First-principles data

formula	system	method	remark	¹⁷O QCC (C_Q) [MHz]
amorphous In-Ga-Zn oxide (In:Ga:Zn = 2:3:1)	O atom (bonded to 2 In and 1 Ga; 2.83 Å from the defect) at an O vacancy holding one H (charge +1; as H on metal; the missing O was bonded to 1 In, 2 Ga and 1 Zn; nearest metals Ga at 2.0 Å, Zn at 2.1 Å, In at 2.3 Å, Ga at 2.4 Å and Ga at 3.4 Å)	HSE06 on r2SCAN geometries	such values missed their lab check; a learned potential made the glass; includes a lasting rearrangement of the glass	4.75
amorphous In-Ga-Zn oxide (In:Ga:Zn = 3:1:1)	O atom (bonded to 1 In, 1 Ga and 2 Zn; 2.85 Å from the defect) at interstitial H (charge +1; as a hydroxyl; nearest metals In at 2.4 Å, Zn at 2.5 Å, Zn at 2.6 Å, In at 2.6 Å and In at 2.6 Å)	HSE06 on r2SCAN geometries	such values missed their lab check; a learned potential made the glass; the sign means little, as η is near 1	1.98
amorphous In-Ga-Zn oxide (In:Ga:Zn = 1:4:1)	O atom (bonded to 2 In, 1 Ga and 1 Zn; to 1 In, 1 Ga and 1 Zn without the defect; 3.90 Å from the defect) at an O vacancy holding one H (charge -1; as H on metal; the missing O was bonded to 2 Ga; nearest metals Ga at 1.9 Å, Ga at 2.3 Å, Zn at 2.6 Å, Ga at 2.9 Å and Zn at 3.0 Å)	HSE06 on r2SCAN geometries	such values missed their lab check; a learned potential made the glass; metals trap two of the electrons, and in HSE06 such forms are almost never as stable as charge +1; the sign means little, as η is near 1	-3.53